Calculated properties

formula & space group & functional & shear modulus [GPa] & Young's modulus [GPa] \\
\hline
MgZnSi2As4 & I-4 & r²SCAN & 39 & 98.5 \\
AsCuGeHf & P4/nmm, No. 129 & r²SCAN & 75 & 189 \\
spinel In₂O₄Zn & - & r²SCAN & 64 & 170 \\
gehlenite (Al₂Ca₂O₇Si) & - & r²SCAN & 59 & 150 \\
As₂BK₃ & C2/c, No. 15 & r²SCAN & 8 & 21 \\
BaGe₂Pt₅ & Immm, No. 71 & r²SCAN & 57 & 150 \\
K2NaAlO3 & Cmme & r²SCAN & 41 & 101 \\
Mn2TiO6 & P-31m & r2SCAN+U & 138 & 348 \\
MgMnTe₄ & P2₁/c, No. 14 & r²SCAN & 26 & 65 \\
AgI₄In & I-4, No. 82 & r2SCAN+rVV10 & 6 & 15 \\
FeB-type GeZr & - & r²SCAN & 76 & 191 \\
MAX-phase GaNTi₂ & - & r²SCAN & 120 & 292 \\